Ga$_{3}$RbS$_{5}$ (space group P2$_{1}$/c) by r²SCAN+rVV10 => ⟨q$_{Bader}$⟩(Rb) 0.86 e, ⟨q$_{Bader}$⟩(Ga) 1.31 e, ⟨q$_{Bader}$⟩(S) -0.96 e
Co$_{2}$LaCsBr$_{8}$ (space group R$\bar{3}$) by r²SCAN+U+rVV10 => ⟨q$_{Bader}$⟩(Cs) 0.87 e, ⟨q$_{Bader}$⟩(La) 2.04 e, ⟨q$_{Bader}$⟩(Co) 1.09 e, ⟨q$_{Bader}$⟩(Br) -0.64 e
AmRb$_{2}$O$_{4}$ (space group I4/mmm) by r2SCAN => ⟨q$_{Bader}$⟩(Rb) 0.86 e, ⟨q$_{Bader}$⟩(Am) 2.53 e, ⟨q$_{Bader}$⟩(O) -1.06 e
Cs2TlSc3F12 (space group R-3m) by r2SCAN => ⟨q$_{Bader}$⟩(Cs) 0.94 e, ⟨q$_{Bader}$⟩(Tl) 0.89 e, ⟨q$_{Bader}$⟩(Sc) 2.25 e, ⟨q$_{Bader}$⟩(F) -0.79 e
Ga$_{2}$NbTi$_{3}$ (space group P$\bar{3}$m1) by r2SCAN => ⟨q$_{Bader}$⟩(Ti) 1.04 e, ⟨q$_{Bader}$⟩(Nb) -0.20 e, ⟨q$_{Bader}$⟩(Ga) -1.45 e
Ta$_{2}$SrNa$_{2}$O$_{7}$ (space group I4/mmm) by r2SCAN => ⟨q$_{Bader}$⟩(Na) 0.90 e, ⟨q$_{Bader}$⟩(Sr) 1.64 e, ⟨q$_{Bader}$⟩(Ta) 3.00 e, ⟨q$_{Bader}$⟩(O) -1.35 e
AgZr$_{2}$ (space group P4/nmm) by r2SCAN => ⟨q$_{Bader}$⟩(Zr) 0.41 e, ⟨q$_{Bader}$⟩(Ag) -0.75 e
V$_{2}$Ti$_{2}$AlN$_{3}$ (space group P6$_{3}$/mmc) by r2SCAN => ⟨q$_{Bader}$⟩(Al) -0.26 e, ⟨q$_{Bader}$⟩(Ti) 1.82 e, ⟨q$_{Bader}$⟩(V) 1.00 e, ⟨q$_{Bader}$⟩(N) -1.79 e
BaSr6Ca (space group C2/m) by r2SCAN => ⟨q$_{Bader}$⟩(Ba) 0.36 e, ⟨q$_{Bader}$⟩(Sr) 0.13 e, ⟨q$_{Bader}$⟩(Ca) -1.14 e
AlZn$_{2}$Sc (space group Cmcm) by r2SCAN => ⟨q$_{Bader}$⟩(Sc) 1.40 e, ⟨q$_{Bader}$⟩(Zn) -0.76 e, ⟨q$_{Bader}$⟩(Al) 0.11 e
Na$_{3}$CmI$_{6}$ (space group C2) by r²SCAN+rVV10 => ⟨q$_{Bader}$⟩(Na) 0.87 e, Bader partial charge averaged over Cm sites 1.81 e, ⟨q$_{Bader}$⟩(I) -0.73 e
Np2Cl8F (space group P-1) by r²SCAN+rVV10 => ⟨q$_{Bader}$⟩(Np) 2.42 e, ⟨q$_{Bader}$⟩(Cl) -0.52 e, ⟨q$_{Bader}$⟩(F) -0.72 e
Cu$_{2}$LaBa$_{2}$TlO$_{7}$ (space group Pmm2) by r²SCAN+U => ⟨q$_{Bader}$⟩(Tl) 1.36 e, ⟨q$_{Bader}$⟩(Ba) 1.57 e, ⟨q$_{Bader}$⟩(La) 2.12 e, ⟨q$_{Bader}$⟩(Cu) 1.09 e, ⟨q$_{Bader}$⟩(O) -1.26 e
PtLiKBr$_{6}$ (space group P312) by r²SCAN+rVV10 => ⟨q$_{Bader}$⟩(K) 0.86 e, ⟨q$_{Bader}$⟩(Li) 0.90 e, ⟨q$_{Bader}$⟩(Pt) 0.70 e, ⟨q$_{Bader}$⟩(Br) -0.41 e
Zn$_{5}$Fe$_{2}$ (space group P4/mbm) by r2SCAN => ⟨q$_{Bader}$⟩(Fe) 0.04 e, ⟨q$_{Bader}$⟩(Zn) -0.02 e
AlZn$_{6}$AuBa$_{2}$ (space group C2/m) by r2SCAN => ⟨q$_{Bader}$⟩(Ba) 1.22 e, ⟨q$_{Bader}$⟩(Au) -1.15 e, ⟨q$_{Bader}$⟩(Zn) -0.32 e, ⟨q$_{Bader}$⟩(Al) 0.67 e